## rhombohedral Ti₃V₂Sb(PO₄)₆ (R3)
r2SCAN+U results
Vzz(Sb): -2.82 ×10²¹ V/m²
Sb-site field-gradient asymmetry parameter: 0.00
absolute value of the nuclear quadrupole coupling constant of antimony: 37.0 MHz
highest nuclear quadrupole resonance frequency of antimony: 11.1 MHz

## RbInH2 (Cmcm)
r2SCAN results
hydrogen 1s occupation number per atom: 1.2
occupied H 1s band center relative to the valence band maximum: -3.83 eV

## triclinic Bi₂O₃(SeO₄) (P1)
r2SCAN shifted to the HSE06 gap results
computed onset energy in excess of the band gap Eg: 0.18 eV
E_onset (direct absorption, α = 10/μm): 2.17 eV
α_direct at λ = 589 nm: 5.9 per μm
limiting efficiency of a 0.5-micrometre-thick solar cell based on the direct absorption spectrum: 22.9 %

## orthorhombic Rb₄NiSbCl₁₂ (Cmmm)
r2SCAN+U+rVV10 results
magnetization: 0.024 T

## monoclinic RbBiZnS₃ (rubidium bismuth zinc sulfide) (P2₁/m)
r2SCAN+rVV10 results
absolute value of the nuclear quadrupole coupling constant of bismuth: 167 MHz
highest nuclear quadrupole resonance frequency of bismuth: 27.7 MHz
Vzz(Zn): 2.21 ×10²¹ V/m²
Zn-site field-gradient asymmetry parameter: 0.95
absolute value of the nuclear quadrupole coupling constant of zinc: 6.51 MHz
highest nuclear quadrupole resonance frequency of zinc: 1.73 MHz

## Ni3Rh7 (C2/m)
r2SCAN results
ρλ figure of merit along the worst transport axis: 8.30 ×10⁻¹⁶ Ω m²
spin polarization of the current: -18 %

## orthorhombic Pd₄SiAs (Pnma)
r2SCAN results
shortest Pd–As distance: 2.45 angstrom
shortest Pd–Si distance: 2.46 angstrom

## monoclinic La-Y-Pd compound LaY₃Pd₄ (Pm)
r2SCAN results
remark: metallic, and in good metals electrons carry most of the heat
ratio of bulk modulus to shear modulus: 3.39
longitudinal speed of sound: 3.96 km/s
shear-wave speed cs: 1.82 km/s
average sound speed v_avg: 2.06 km/s
Debye temperature: 215 K
minimal lattice thermal conductivity (k_min): 0.52 W/(m·K)

## monoclinic La-Ir-Zn compound La₄Ir₂Zn (Cm)
r2SCAN results
ρλ figure of merit along the worst transport axis: 51.2 ×10⁻¹⁶ Ω m²

## orthorhombic ordered CuTe₀.₂₅S₀.₇₅ (Pmn2₁)
r2SCAN results
density of states at the Fermi level with spin-orbit coupling: 0.68 per eV per atom

## monoclinic Tb₈Rh₅C₁₂ (terbium rhodium carbide) (C2/m)
r2SCAN results
mean atoms-in-molecules (AIM) basin volume for Tb: 15.5 Å³
mean atoms-in-molecules (AIM) basin volume for Rh: 20.2 Å³
mean atoms-in-molecules (AIM) basin volume for C: 11.9 Å³

## monoclinic BaBiCuSe₃ (barium bismuth copper selenide) (P2₁/m)
HSE06 results
computed E_gap: 1.51 eV